According to r2SCAN+rVV10, the band of the bend of OH bonded to Hf and Si (one mode per cell) at the reacting site before the step O-HfCl3* + iPrOH → O-HfCl2(OiPr)* + HCl (earlier: HfCl4 binds at O-H and loses Cl as HCl) on (101) surface of α-cristobalite SiO2 with 4.9 Q³ silanols/nm² (1.6 nm² cell) (remark: not checked against measurements) has an IR intensity per cell with the field normal to the surface of 110 km/mol.